Formula & Symmetry & Case & Functional & Remark & Surface formation energy [J m-2] & expt. \\
\hline
MgYPt2 & P4/mmm & (110) surface, 9.8 Å film & DFT (r2SCAN) & - & 1.09 & - \\
AlMn$_2$Ti & Fm$\bar{3}$m & (110) face, 10.4 Å thin film & DFT (r2SCAN) & doubtful & 1.83 & - \\
Cs2KRhF6 & Fm-3m & (110) surface, 12.7 Å film & DFT-PBEsol & - & 0.35 & - \\
Ba$_4$CuZn & P4/mmm & (101) face, 11.5 Å thin film & r2SCAN+rVV10+SOC & doubtful: it includes the strain energy of another functional's geometry & 0.52 & - \\
CuP$_2$Pd$_7$ & I4/mmm & (100) face, 5.8 Å thin film & r2SCAN+SOC & doubtful: it includes the strain energy of another functional's geometry & 1.30 & - \\
O$_3$SiZn & Pnma & (100) face, 9.8 Å thin film & HISS & doubtful: it includes the strain energy of another functional's geometry & 1.15 & - \\
Bi$_4$PdRh & P4/mmm & (101) face, 3.9 Å thin film & PET-MAD-S 1.6 (machine-learned potential) & - & 0.46 & - \\
Al$_2$Y$_3$Zn & P$\bar{3}$m1 & (10$\bar{1}$0) face, 4.4 Å thin film & MACE-MPA-0 (machine-learned potential) & - & 1.14 & - \\
Mo$_4$NbTi & Cmmm & (010) face, 14.3 Å thin film & hybrid DFT (HSE06) & doubtful: it includes the strain energy of another functional's geometry & 4.32 & - \\
α-cristobalite O$_2$Si & - & (001) face, 10.6 Å thin film & SCAN & doubtful: it includes the strain energy of another functional's geometry & 2.18 & O2Si (amorphous, fused silica): mean surface energy 0.3 J/m² (approximate, solid-vapour) \\
CoCs$_3$H$_6$ & Fm$\bar{3}$m & (110) face, 12.4 Å thin film & MS-B86bl & doubtful: it includes the strain energy of another functional's geometry & 0.20 & - \\
Ge$_2$Ta$_2$Ti & P4/mbm & (100) face, 13.4 Å thin film & hybrid DFT (HSE06) & doubtful: it includes the strain energy of another functional's geometry & 2.63 & - \\
In2AsSb & Pmc21 & (110) surface, 11.6 Å film & HSEsol & doubtful: it includes the strain energy of another functional's geometry & 0.44 & - \\
BaSr3S4 & P4/mmm & (110) surface, 12.2 Å film & PET-MAD-S 1.6+D3(BJ) (machine-learned potential) & - & 0.52 & - \\
InPt$_2$Y$_2$ & P4/mbm & (100) face, 15.4 Å thin film & SCAN+rVV10 & doubtful: it includes the strain energy of another functional's geometry & 1.69 & - \\
Au$_5$Cu & Amm2 & (010) face, 7.1 Å thin film & DFT-PBEsol & - & 1.26 & - \\
AuCa$_4$Pd$_2$ & R$\bar{3}$m & (10$\bar{1}$1) face, 12.7 Å thin film & r2SCAN+SOC & - & 0.78 & - \\
Fe$_2$La$_3$N$_3$P$_2$ & I4/mmm & (100) face, 3.8 Å thin film & PET-OMat-S (machine-learned potential) & - & 1.23 & - \\
La2Fe2Al2C & C2/m & (010) surface, 6.3 Å film & DFT (LDA) & doubtful: it includes the strain energy of another functional's geometry & 1.85 & - \\
TiNi5 & Cmmm & (010) surface, 10.5 Å film & DFT (LDA) & doubtful: it includes the strain energy of another functional's geometry & 2.98 & - \\
Au$_2$CTi$_2$ & R$\bar{3}$m & (10$\bar{1}$1) face, 10.5 Å thin film & mBEEF & doubtful: it includes the strain energy of another functional's geometry & 1.45 & - \\
Hf6Sb2As & P-62m & (10-10) surface, 12.9 Å film & vdW-DF & doubtful: it includes the strain energy of another functional's geometry & 1.21 & - \\
CuRu$_2$Ti$_3$ & P4/mmm & (110) face, 8.6 Å thin film & DFT (r2SCAN) & - & 2.33 & - \\
Cs$_2$F$_4$O$_2$Te & C2/m & (010) face, 6.3 Å thin film & hybrid DFT (HSE06) & - & 0.18 & - \\